DFT results

Crystal  Symmetry  Case  Theory  Remark  Result
tetragonal Ni₂ScZr₂  P4/mbm  (100) facet, 7.3 Å film  MS0  doubtful: it includes the strain energy of another functional's geometry  surface energy per unit area 1.75 J/m^2
tetragonal AgAl₄Au₃La₂  P4̄m2  -  r²SCAN+SOC  -  mean density of states in a window of roughly ±0.4 eV centred on EF 0.497 states/eV per atom
monoclinic CdCs₂F₆K  C2/m  neutral oxygen interstitial, 30-atom cell  r²SCAN  -  mean density of states in a window of roughly ±0.4 eV centred on EF 0.556 states/eV per atom
tetragonal ordered Mg₀.₆Hg₀.₄Se  I4̄m2  (100) facet, 6.4 Å film  BLYP+D3(BJ)  -  ionization energy 5.02 eV
monoclinic La₆PtZn₅  C2/m  -  AM05  -  mean density of states in a window of roughly ±0.4 eV centred on EF 0.853 states/eV per atom
Zr2Ru3In  P4/mmm  neutral C interstitial, 24-atom cell, from the pure elements  rev-vdW-DF2  doubtful: it includes the strain energy of another functional's geometry  defect formation enthalpy ΔHf 0.88 eV
triclinic Ca₃Cu₈Ga₃  P1̄  -  r²SCAN  -  mean density of states in a window of roughly ±0.4 eV centred on EF 0.397 states/eV per atom
RuRh2NiAl4  P4mm  neutral Al vacancy (next to 6 Al, 4 Rh and 4 Ru), 32-atom cell, from the pure elements  PET-MAD-S 1.6 (machine-learned potential)  -  defect formation enthalpy ΔHf 3.81 eV